Simulation summary

Q: What does PET-OMat-S+D3(BJ) (machine-learned potential) give for HfSiC2 (P-4m2) (-3% uniaxial strain along [100])?
A: The E(ε) − E(0) is 10.15 meV/atom and the uniaxial stress (tension positive) is -8.813 GPa.

Q: What does PET-OMat-S (machine-learned potential) give for Ti$_2$CSn MAX phase (+1% strain applied along the [0001] axis)?
A: The E(ε) − E(0) is 1.052 meV/atom and the uniaxial stress (tension positive) is 2.285 GPa.

Q: What does GFN1-xTB (tight binding) give for InP (under uniaxial strain of +2% in the [111] direction, other dimensions fixed)?
A: The E(ε) − E(0) is 3.669 meV/atom and the uniaxial stress (tension positive) is 2.188 GPa.

Q: What does PET-OMAD-S (machine-learned potential) give for rhombohedral Sb (R-3m) (-1% biaxial strain in the (10-10) plane)?
A: The E(ε) − E(0) is 1.260 meV/atom and the average in-plane stress (tensile positive) is -0.683 GPa.